r²SCAN gives a rhombohedral Zr5C4O(0001) slab (No. 166) (O termination above Zr) a WF of 5.48 eV.
r²SCAN gives an orthorhombic NbFeAs(100) slab (No. 62) (Nb termination above Fe) a WF of 4.36 eV.
r²SCAN gives a C49 HfGe2(010) slab (Ge termination above Hf) a WF of 4.28 eV.
r²SCAN gives a hexagonal YNi4B(10-11) slab (No. 191) (Y termination above Ni) a WF of 3.20 eV.